## iridium cluster containing 2 atoms, supported on tungsten(110), unreacted with the surface
r2SCAN+rVV10 results
remark: this method missed its lab check
energy of the heaped or upright form less the flat-lying form: 4.60 eV

## splitting of Ti(NH)Cl4* into TiCl4* + NH* on the mixed nitrogen/titanium-terminated TiN(100) surface
RPBE//rev-vdW-DF2 results
remark: this method puts whole depositions too far uphill
reaction energy (each species adsorbed separately): 0.30 eV

## zincblende Ge0.5Si0.5 (F-43m), C-for-Si substitution, ordered model, neutral, 1e20 defects/cm³
r2SCAN + T-matrix and Boltzmann transport results
remark: this method missed its lab check; the real, disordered material conducts heat much less well
mean phonon-defect scattering rate from the mass change alone (0.5 THz): 0.00047 ns⁻¹
mean phonon-defect scattering rate from the mass change alone (1 THz): 0.0077 ns⁻¹
mean phonon-defect scattering rate from the mass change alone (1.5 THz): 0.042 ns⁻¹
mean phonon-defect scattering rate from the mass change alone (2 THz): 0.16 ns⁻¹
mean phonon-defect scattering rate from the mass change alone (3 THz): 1.8 ns⁻¹
mean phonon-defect scattering rate from the mass change alone (4 THz): 2.9 ns⁻¹

## the gas-phase reaction Hf(NMe2)(OMe)3 → Hf(NMe2)(OMe)2 + OMe
ωB97M-V//PBE0-D3(BJ) results
remark: not checked against measurements
bond dissociation enthalpy at 298 K: 483.3 kJ/mol
Gibbs energy of reaction at 298 K and 1 bar: 436 kJ/mol
Gibbs energy of reaction at 500 K and 1 bar: 400 kJ/mol
Gibbs energy of reaction at 700 K and 1 bar: 364 kJ/mol

## single N-for-O substitution in an amorphous oxide with cation composition In:Ga:Zn = 2:2:1, at an O site originally bonded to Ga at 1.83 Å, Zn at 1.99 Å, In at 2.18 Å
HISS results
remark: a learned potential made the glass; not checked against measurements, and a related check on crystals missed; a single hole may be bound too weakly; one site in one model
effective correlation energy U: 0.33 eV

## non-crystalline HfO2 with 6.7 surface OH groups per square nanometer, reaction O-H* + HfCl4 → O-HfCl3* + HCl at a full inhibitor layer of butylphosphonic acid (bound by BuPO3H2 + OH* → PC4H10O3* + H2O; 3.3 per nm²), less one molecule per cell,, 1.19 nm² cell
HSE06-D3(BJ)//r2SCAN+rVV10 results
remark: not checked against measurements; an unconfirmed saddle; one patch of a glass that a learned potential made
transition-state energy (relative to the separated reactants): -1.77 eV
activation barrier (from the adsorbed state): 0.19 eV
shift of the transition-state energy by the inhibitor (inhibited less uninhibited surface, each at its best site): -0.01 eV

## Ni solute at the Σ7(21-30)[0001] STGB in hcp Ru, one solute atom per 0.61 nm²
DFT (PBEsol) results
remark: only its sign in r2SCAN was checked against measurements; the host has moments that may be an artifact
Rice-Wang change in the work of separation per solute atom (negative if embrittling) (solute left where the cleavage finds it): -0.18 eV

## gaseous GeEt4, name: tetraethylgermane
ωB97M-V without VV10//ωB97X-D3(BJ) results
remark: not checked against measurements
mean static electronic polarizability: 19.4 Å³

## polar Pca2₁ ZrO2 with cation-site fractions of 12.5% In and 12.5% Nb, stress-free, one quasi-random Zr24In4Nb4O64 cell, uniform polarization reversal with oxygen crossing the cation planes, through Pbcm
HSE06 on r2SCAN+rVV10 geometries results
calculated band gap (at the transition state): 4.65 eV

## heavily arsenic-doped germanium (Fd-3m, 3.12% of sites substituted, 1.4×10²¹ cm⁻³), periodic array of neutral dopants, at the undoped r2SCAN lattice, no spin-orbit coupling, conduction band edge taken at L
LAK on r2SCAN geometries results
remark: not checked against measurements
dopant scattering potential for electrons (rms matrix element times cell volume, between states 1.11 Å⁻¹ apart and 0.03 eV from the band edge): 63 eV Å³

## clean Si(001)-(2×1) with one subsurface C atom just below the reaction site, reaction BH3(g) → BH2* + H* (dissociative adsorption) at the two atoms of one dimer (bare Si and bare Si), 2.36 nm² cell
r2SCAN+rVV10 results
B-Si distance at the transition state (a bond that the reaction forms): 1.99 Å
H-Si distance at the transition state (a bond that the reaction forms): 1.53 Å
B-H distance at the transition state (a bond that the reaction breaks): 1.83 Å
lower bound on the transition state's imaginary frequency: 331 cm-1

## the reaction NH* → H* + N* on Al-terminated γ-TiAl(110)
RPBE//rev-vdW-DF2 results
activation barrier from the adsorbed reactant: 0.98 eV

## an O vacancy with added F near the interface of amorphous HfO2 on amorphous In3GaZn2O8, 2.9 Å into the amorphous In3GaZn2O8 from interface 1
DFT (r2SCAN) results
remark: one site in one model; includes a wider rearrangement of the stack; a lower structure may be missing; not checked against measurements
binding energy (positive if bound) relative to interstitial F 5.4 Å into the amorphous In3GaZn2O8 (Fermi level at the VBM of amorphous In3GaZn2O8): 1.02 eV
binding energy (positive if bound) relative to interstitial F 5.4 Å into the amorphous In3GaZn2O8 (Fermi level at mid-gap of amorphous In3GaZn2O8): 1.83 eV
binding energy (positive if bound) relative to interstitial F 5.4 Å into the amorphous In3GaZn2O8 (Fermi level at the CBM of amorphous In3GaZn2O8): 1.83 eV

## surface reaction OSiO_ads → SiO_ads + O_ads on NiSi(111), Ni/Si termination
harmonic transition-state theory on rev-vdW-DF2 results
remark: this method missed its lab check on barriers; the barrier may be too low, as DFT didn't follow the whole path
log10 of the forward rate constant in s⁻¹ (200 °C): 8.4
log10 of the forward rate constant in s⁻¹ (300 °C): 9.1
log10 of the forward rate constant in s⁻¹ (400 °C): 9.7
log10 of the backward rate constant in s⁻¹ (300 °C, per site at unit coverages): 7.7

## reaction Mo(cyclo[CCHCHCHCHCH])* → Mo* + cyclo[CCHCHCHCHCH]* on Mo(321) precovered with 7.2 C per nm², 1.11 nm² cell
RPBE//rev-vdW-DF2 results
remark: this method puts whole depositions too far uphill; the surface itself rearranges; the layer rearranges into a higher form than its reference, and a lower one may exist
reaction energy (each species adsorbed separately): -0.26 eV

## dissociation of adsorbed Ir(C2H4) into adsorbed Ir and adsorbed C2H4 on the Ir(111) surface at an initial iodine coverage of 3.9 atoms/nm², 1.03 nm² cell
rev-vdW-DF2 results
remark: this method puts whole depositions too far uphill
reaction energy (each species adsorbed separately): 0.51 eV